Calculations on TlCr5Se8 in C2/m with HSE06 hybrid DFT yield a calculated widest gap in the density of states around EF of 0.882 eV, a calculated electronic gap between occupied and empty levels of 0.882 eV and a max. atomic spin moment ms of 3.157 μB.